Computed values

yttrium indium phosphide (YInP2) (space group P4/mmm) by rVV10 → DOS within ~0.2 eV of EF 0.397 states/eV per atom, mean Fermi speed 5.157 10⁵ m/s, G_VRH 37.83 GPa, VRH Young's modulus 97.00 GPa, single-crystal elastic constant C11 132.0 GPa, single-crystal elastic constant C12 56.31 GPa
GeGaSbTe4, 2D sheet by DFT-PBEsol → DOS within ~0.2 eV of EF 0.323 states/eV per atom
zirconium titanium silicide (ZrTiSi2) (space group Pmn2_1), biaxially strained by +2.4% in the (001) plane by PW91 → DOS within ~0.2 eV of EF 0.310 states/eV per atom
Ru4Ir intermetallic (space group Cm) by RPBE → DOS within ~0.2 eV of EF 0.783 states/eV per atom
MnCoNi intermetallic (space group P3m1), biaxially strained by -3% in the (0001) plane by DFT (r2SCAN) → DOS within ~0.2 eV of EF 1.213 states/eV per atom, mean Fermi speed 2.590 10⁵ m/s, electron spin polarization in an energy window around EF -25.67 %, maximum local spin moment 2.149 μ_B
Li2RhAl (space group F-43m), +1.2% uniaxial strain along [110] by DFT-PBEsol → DOS within ~0.2 eV of EF 0.330 states/eV per atom, mean Fermi speed 7.825 10⁵ m/s, strain energy 0.786 meV/atom, σ_uniaxial (tensile > 0) 1.520 GPa
strontium niobium titanium oxide (Sr2NbTiO6) (space group P4/mmm), uniaxial [001] strain of +1% by optB86b-vdW → DOS within ~0.2 eV of EF 0.204 states/eV per atom
NiAs-type PtSn (space group P63/mmc) by DFT-PBEsol → DOS within ~0.2 eV of EF 0.366 states/eV per atom, mean Fermi speed 9.671 10⁵ m/s, free-carrier plasma energy averaged over all directions 7.294 eV, intraband plasma frequency ωp (E ∥ ab) 7.962 eV, unscreened plasma frequency along c 5.728 eV, mean ρ0 × λ over crystal directions 10.09 10⁻¹⁶ Ω m²
Sn2GeSi (space group Pmm2), biaxially strained by +1% in the (001) plane by DFT (LDA) → DOS within ~0.2 eV of EF 0.062 states/eV per atom, strain energy 1.442 meV/atom, avg. in-plane stress (+ = tension) 0.932 GPa
strontium vanadium rhenium oxide (Sr2VReO6) (space group Fm-3m) by DFT (r2SCAN) → DOS within ~0.2 eV of EF 0.410 states/eV per atom, electron spin polarization in an energy window around EF 23.61 %, maximum local spin moment 0.611 μ_B
Ga2O2Se (space group I4/mmm) by DFT-PBE → DOS within ~0.2 eV of EF 0.201 states/eV per atom
Ag2In2PF (space group P4mm), at a pressure of 10 GPa by DFT (LDA) → DOS within ~0.2 eV of EF 0.275 states/eV per atom
hafnium titanium iridium silicide (Hf2TiIrSi4) (space group Pm), uniaxial [010] strain of -2.25% by rSCAN → DOS within ~0.2 eV of EF 0.381 states/eV per atom
barium ruthenium niobium oxide (Ba2RuNbO6) (space group P4/mmm), uniaxial [110] strain of +2% by WC → DOS within ~0.2 eV of EF 0.332 states/eV per atom, electron spin polarization in an energy window around EF -18.15 %, maximum local spin moment 0.714 μ_B
Sr2Ag2CTe (space group P-6m2) by DFT-PBEsol (remark: doubtful) → DOS within ~0.2 eV of EF 0.057 states/eV per atom
NbSeS, 2D sheet by r2SCAN+SOC → DOS within ~0.2 eV of EF 0.911 states/eV per atom, mean in-plane stiffness (2D Young's modulus) 90.71 N/m